Computed values

Crystal & Space group & Case & Functional & Remark & Result & experimental value \\
\hline
NaNi3O6 & C2/m & temperature: 300 & Boltzmann equation in PET-OMat, on a structure that the potential relaxed and DFT didn't & without scattering by spins & κ$_{lat}$ along the b axis at 300 K from the phonon Boltzmann equation with a machine-learned potential 15.08 W/mK; κ$_L$ along c at 300 K (MLIP-BTE) 2.48 W/mK & - \\
RhIrSb2Se2 & P21 & - & r2SCAN & - & modulus of rigidity (G) 82 GPa; E 204 GPa & - \\
SeCl$_2$ & P2$_1$2$_1$2$_1$, #19 & - & r²SCAN+D4 & - & modulus of rigidity (G) 4 GPa; E 10 GPa & - \\
Sc2Si4O11 & C2/c & - & HSE06 & - & calculated E$_{gap}$ 6.63 eV & - \\
YCoN & P4$_2$/mmc, #131 & - & r2SCAN & - & maximum local magnetic moment 1.28 Bohr magnetons; saturation magnetic polarisation J$_s$ 0.30 T; abs(P(E$_F$)) 68 %; energy of the lowest non-ferromagnetic order relative to the ferromagnetic state 10 meV per magnetic atom & - \\
Ba$_2$LaZnTe$_2$ & P$\bar{3}$m1, #164 & wavelength: 633, thickness: 10 & r2SCAN & - & b* (yellowness/blueness) -12; chroma 17; solar-weighted absorptance of a planar surface 65 %; visible light transmittance of a film 10 nm thick 79 %; average C$_{abs}$/V of a small sphere in water (λ = 400–700 nm) 11.9 μm² per μm³; average C$_{abs}$/V of a small sphere in water (λ = 700–1350 nm) 21.0 μm² per μm³ & - \\
PbSn$_2$GeTe$_4$(021) surface & Cm, #8 & - & r²SCAN+rVV10 & - & γ$_{surf}$ 0.35 J m-2 & - \\
Al$_7$O$_3$(PO$_4$)$_5$ & P1, #1 & - & r2SCAN & - & E$_{form}$ -2.88 eV/atom & - \\
AgCuInGaTe4 & I-4 & - & HSE06+D3 & - & calculated E$_{gap}$ 1.27 eV & - \\
NbB$_2$ & R$\bar{3}$m, #166 & - & r2SCAN & - & modulus of rigidity (G) 222 GPa; E 525 GPa & NbB2 (P6/mmm): Young's modulus 637 GPa (298 K) \\
NiCu$_4$Al$_5$ & C2/m, #12 & - & r2SCAN & - & magnetic moment per atom 0.00 μB/atom & - \\
YNb$_2$N$_4$ & Cmcm, #63 & - & r²SCAN, harmonic & - & lowest optical phonon frequency ω$_{opt}$(Γ) in r2SCAN (< 0 if imaginary) 78 cm-1; r2SCAN maximum zone-center phonon frequency without the nonanalytic correction 703 cm-1; r2SCAN frequency of the softest cell-doubling mode (imaginary shown as negative) 47 cm-1; frequency of the most unstable phonon mode from r2SCAN (negative, or 0 if all modes are stable) 0 cm-1; highest phonon frequency calculated with r2SCAN 708 cm-1; first moment of the normalized r2SCAN phonon density of states 359 cm-1 & - \\
InGe$_3$As$_3$Se & F222, #22 & wavelength: 850, thickness: 800, diameter: 10, bias: 2.8, gap: HSE06, bands: hse06 & a photodiode's simulation (drift-diffusion, with HSE06's gap and carriers and r²SCAN's spectrum) & - & quantum efficiency at a wavelength of 850 nm 89 %; photocurrent density at saturation 18758.4 A/cm² & - \\
LiHfIrSi & F-43m & temperature: 300 & Boltzmann equation in PET-MAD, on a structure that the potential relaxed and DFT didn't & - & κ$_C$/(κ$_P$ + κ$_C$) at 300 K (phonon BTE, ML potential) 2.90 %; four-phonon scattering fraction for heat-carrying phonons at 300 K (BTE, MLIP) 5.3 %; MLIP-BTE mean free path Λ$_{50}$ at 50% thermal conductivity accumulation at 300 K 40.6 nm; aa component of the lattice thermal conductivity tensor at 300 K (phonon Boltzmann equation, ML interatomic potential) 4.98 W/mK; κ$_{lat}$ along the b axis at 300 K from the phonon Boltzmann equation with a machine-learned potential 4.98 W/mK; κ$_L$ along c at 300 K (MLIP-BTE) 4.98 W/mK & - \\
Ag$_2$ZnGeTe$_4$ & I$\bar{4}$, #82 & temperature: 300, bands: hse06, carriers: electrons, doping: 19 & AMSET without the carriers' screening of phonons (r²SCAN's bands fitted to HSE06's, with spin-orbit coupling) & - & AMSET-calculated electron mobility μ$_e$ at 300 K 1630 cm2/V·s; AMSET electron mobility along the second-best axis at 300 K 1471 cm2/V·s; relative contribution of polar optical phonons to electron scattering in the pure crystal at 300 K 93 %; polar optical phonon scattering rate of electrons in the pure crystal at 300 K 8.2 per ps; electron mobility at n = 10¹⁹ cm⁻³ and 300 K (AMSET) 379 cm2/V·s; AMSET n-type conductivity at 300 K for n = 10¹⁹ cm⁻³ 607 S/cm & - \\
Tl$_2$Hg$_2$ZnS$_4$ & C2/c, #15 & - & r²SCAN+rVV10 & - & modulus of rigidity (G) 16.1 GPa; E 40.8 GPa & - \\
VPd$_3$ & P6$_3$/mmc, #194 & - & r2SCAN & - & E$_{form}$ -0.28 eV/atom & - \\
ScIr3B & P-6m2 & - & r2SCAN & - & ρ$_{calc}$ 14.85 g/cc; formation energy with respect to competing phases 161 meV/atom; cohesion energy 6.95 eV/atom; electronic density of states at the Fermi level N(E$_F$) 0.81 per eV per atom & - \\
Li3Sr2InO4 & R3m & - & HSE06 & - & calculated lowest direct bandgap 2.19 eV & - \\
KMgBr$_3$ & R$\bar{3}$, #148 & - & r2SCAN & - & bulk elastic modulus 22 GPa & - \\
KZnGa$_3$P$_4$ & R3m, #160 & - & PBEsol & - & ρ$_{calc}$ 3.83 g/cc; formation energy with respect to competing phases 35 meV/atom & - \\
NiGaAlO$_4$ & Imma, #74 & - & r²SCAN+U+rVV10 & - & volume 9.6 Å³ per atom & - \\
NaCuAl2Te4 & C2/m & - & r2SCAN & - & modulus of rigidity (G) 11 GPa; E 28 GPa & - \\
Na$_7$Ca$_2$Pd & P4/nmm, #129 & - & r²SCAN, from the optical spectrum & - & free-carrier plasma frequency ω$_p$ 4.45 eV & - \\